Simulation summary

At the r2SCAN level, Sb₄AlP₄As (space group I4̄m2, #119) shows a lowest ω_opt(Γ) (< 0 if imaginary) of -49.89 cm-1.